First-principles data

r2SCAN+rVV10 gives a CoAl(100)/Cu₃NbSe₄(100) stack, coincidence cell 2 (remark: this method failed a lab check: work of separation) a separation work of 2.56 J m⁻². DFT (r2SCAN) gives Ge(001) covered by Sr₅Si₃ an interfacial energy per unit area (γ_int) of -0.417 J m⁻².